DFT results

Crystal & Symmetry & Theory & Remark & Photon energy hν at the 1 per micron onset of direct absorption [eV] & Calculated absorption threshold measured from the band-gap energy [eV] & Photon energy hν at the 10 per micron onset of direct absorption [eV] & α at 589 nm (direct transitions only) [per μm] & Theoretical maximum power conversion efficiency of a 0.5 μm thick solar cell from direct absorption [%] \\
\hline
BaSrBr$_2$F$_2$ & P4mm, No. 99 & r2SCAN shifted to the HSE06 gap & - & 6.53 & 0.43 & 7.08 & 0.00 & 0.0 \\
phosphoryl nitride & Cc, No. 9 & r2SCAN shifted to the HSE06 gap & - & 7.28 & 0.57 & 7.38 & 0.00 & 0.0 \\
NH$_2$TeF$_5$ & P2$_1$, No. 4 & r2SCAN+rVV10 shifted to the HSE06 gap & - & 4.83 & 0.20 & 5.49 & 0.00 & 0.0 \\
Ce(CN$_2$)Br & P2$_1$/m, No. 11 & r2SCAN shifted to the HSE06 gap & - & 4.24 & 0.06 & 6.01 & 0.00 & 0.0 \\
Li$_2$TlTmCl$_6$ & R$\bar{3}$, No. 148 & r2SCAN+rVV10 shifted to the HSE06 gap & 4f levels left out & 5.87 & 0.28 & 6.00 & 0.00 & 0.0 \\
Rb$_3$Dy$_2$YS$_6$ & C2/m, No. 12 & r2SCAN+rVV10 shifted to the HSE06 gap & 4f levels left out & 3.89 & 0.68 & 3.96 & 0.00 & 0.1 \\
NaNiAlF$_6$ & P4$_2$nm, No. 102 & r2SCAN+U shifted to the HSE06 gap & - & 6.61 & 0.07 & 8.12 & 0.00 & 0.0 \\
baddeleyite-type lutetium oxide fluoride & - & r2SCAN shifted to the HSE06 gap & - & 6.61 & 0.17 & 7.58 & 0.00 & 0.0 \\
CeGdO$_2$I$_2$ & P4mm, No. 99 & r2SCAN+rVV10 shifted to the HSE06 gap & - & 4.15 & 0.55 & 6.47 & 0.00 & 0.1 \\
C$_{16}$H$_{18}$RuS$_2$ & P$\bar{1}$, No. 2 & r2SCAN+rVV10 shifted to the HSE06 gap & - & 3.06 & 0.16 & 3.71 & 0.00 & 3.9 \\
Ba$_2$CeThO$_6$ & P2$_1$/c, No. 14 & r2SCAN shifted to the HSE06 gap & - & 4.53 & 0.44 & 4.86 & 0.00 & 0.0 \\
C$_{12}$H$_{18}$N$_4$ & P2$_1$/c, No. 14 & r2SCAN+rVV10 shifted to the HSE06 gap & - & 4.12 & 0.07 & 4.12 & 0.00 & 0.0 \\
NiCO4 & P21 & r2SCAN+U shifted to the HSE06 gap & - & 3.54 & 0.06 & 5.17 & 0.00 & 1.1 \\
GdCu(SeO3)2Cl & P-1 & r2SCAN shifted to the HSE06 gap & - & 3.66 & 0.02 & 4.90 & 0.00 & 0.6 \\
K$_2$NaIrCl$_6$ & I4/m, No. 87 & r2SCAN+rVV10 shifted to the HSE06 gap & - & 3.49 & 0.20 & 5.53 & 0.00 & 1.3 \\
YMnPaO$_6$ & P312, No. 149 & r2SCAN+U shifted to the HSE06 gap & - & 3.45 & 0.24 & 3.60 & 0.00 & 1.6 \\
Ba$_6$Co$_7$F$_{26}$ & Cm, No. 8 & r2SCAN+U shifted to the HSE06 gap & - & 6.22 & 1.46 & 7.43 & 0.00 & 0.0 \\
lithium erbium tetraphosphate & C2/c, No. 15 & r2SCAN shifted to the HSE06 gap & 4f levels left out & 8.63 & 0.54 & 9.16 & 0.00 & 0.0 \\
α-nickel diphosphate & P2$_1$/c, No. 14 & r2SCAN+U shifted to the HSE06 gap & - & 5.22 & 0.25 & 5.91 & 0.00 & 0.0 \\
MgGe(SO4)3 & R3c & r2SCAN shifted to the HSE06 gap & - & 5.48 & 0.62 & 7.20 & 0.00 & 0.0 \\
K$_2$HBO$_2$ & Cmc2$_1$, No. 36 & r2SCAN shifted to the HSE06 gap & - & 6.26 & 0.09 & 6.44 & 0.00 & 0.0 \\
Rb$_3$InBr$_6$ & P2$_1$/c, No. 14 & r2SCAN+rVV10 shifted to the HSE06 gap & - & 4.28 & 0.19 & 4.50 & 0.00 & 0.0 \\
C$_5$H$_{14}$Cl$_2$N$_2$O$_3$Pt & P$\bar{1}$, No. 2 & r2SCAN+rVV10 shifted to the HSE06 gap & - & 4.65 & 0.62 & 5.05 & 0.00 & 0.0 \\
SrHoSi$_4$N$_7$ & P6$_3$mc, No. 186 & r2SCAN shifted to the HSE06 gap & 4f levels left out & 4.73 & 0.52 & 5.34 & 0.00 & 0.0 \\
Gd$_2$HfO$_5$ & Pnma, No. 62 & r2SCAN shifted to the HSE06 gap & - & 5.70 & 0.27 & 6.08 & 0.00 & 0.0 \\
FeTeCl$_7$ & P1, No. 1 & r2SCAN+U+rVV10 shifted to the HSE06 gap & - & 3.34 & 0.05 & 3.54 & 0.00 & 2.0 \\
SrPbCr$_2$O$_8$ & P$\bar{3}$m1, No. 164 & r2SCAN shifted to the HSE06 gap & - & 3.68 & 0.21 & 3.68 & 0.00 & 0.6 \\
PbHfV$_2$O$_8$ & P$\bar{3}$m1, No. 164 & r2SCAN shifted to the HSE06 gap & - & 4.90 & 0.29 & 4.95 & 0.00 & 0.0 \\
thenardite (Na2SO4) & Fddd & r2SCAN shifted to the HSE06 gap & - & 8.43 & 1.32 & 9.20 & 0.00 & 0.0 \\
Ba2CuMgFe2F14 & C2/c & r2SCAN+U shifted to the HSE06 gap & - & 6.49 & 1.88 & 6.72 & 0.00 & 0.0 \\
NaDy(SO4)2·H2O & P3121 & r2SCAN shifted to the HSE06 gap & 4f levels left out & 8.51 & 0.63 & 8.67 & 0.00 & 0.0 \\
Ti2O(AsO4)2·H2O & C2 & r2SCAN shifted to the HSE06 gap & - & 5.05 & 0.10 & 5.14 & 0.00 & 0.0 \\